Task: estimate the DFT (PBEsol) result for phosphorus at the antimony position (P_Sb) in gallium antimonide-I (1 in 16).
Answer: lattice constant a 6.068 Å, mean dopant–neighbour distance over the 4 closest atoms 2.414 Å and relative change in volume per atom -2.182 %

Q: What does DFT (PBEsol) give for Au₅Cu₆Pt [Immm, no. 71]?
A: The lowest zone-centre optic mode frequency (negative when imaginary) is 66.99 cm^-1.

Q: What does SevenNet-0 (machine-learned potential) give for SrPbCa2Zn2S6 [Amm2]?
A: The maximum phonon frequency at Γ (simulation cell) is 283.3 cm^-1.

Task: estimate the DFT (r2SCAN) result for a neutral nitrogen-site vacancy (V_N) (site 2 of 4) in N₈Ti₃Zr₅ [Cmm2, no. 35] (32-atom cell, from the pure elements).
Answer: ΔEf 3.23 eV

Task: estimate the WC result for the PtY₂ (001) surface [Pnma, no. 62] (17.4 Å film) (remark: doubtful: it includes the strain energy of another functional's geometry).
Answer: surface energy γ 1.23 J m⁻²

Task: estimate the DFT (PBEsol) result for the barium zincate (100) surface [Pna2₁, no. 33] (12.6 Å film).
Answer: ionisation energy 2.89 eV

Q: What does DFT (PBEsol) give for the Au₂Sn₃ (0001) surface [P6₃/mmc, no. 194] (19.7 Å film)?
A: The workfunction is 4.23 eV.

Task: estimate the DFT-LDA result for cadmium at the aluminum position (Cd_Al) (site 2 of 2) in AgAl₃La₁₂ [P4/mmm, no. 123] (1 in 6).
Answer: N(E) within ~0.4 eV of EF 1.337 states/eV per atom

Q: What does DFT (r2SCAN) give for a neutral hafnium-site vacancy (V_Hf) (site 2 of 4) in a sheet of Hf₄S₇Se (36-atom cell) (remark: doubtful)?
A: The workfunction is 6.62 eV.

Q: What does DFT (PBEsol) give for sodium on the scandium site (site 1 of 2) in Y₃ScO₆ [R3̄] (1 in every 4 substituted)?
A: The M_tot per cell is 2 Bohr magnetons and the maximum site-projected spin moment is 0.177 Bohr magnetons.

Task: estimate the hybrid DFT (HSE06) result for a (101) film of Fe3Pt2Pd (about 10 Å thick ({301} on the underlying tetragonal axes)).
Answer: magnetic moment 1.83 μB per atom

Q: What does r2SCAN0 give for niobium at the silicon position (Nb_Si) (site 2 of 2) in alpha-strontium metasilicate [C2/c, no. 15] (1 in 6)?
A: The computed electronic gap between occupied and empty levels is 3.449 eV, the M_tot per cell is 1 Bohr magnetons and the maximum site-projected spin moment is 0.464 Bohr magnetons.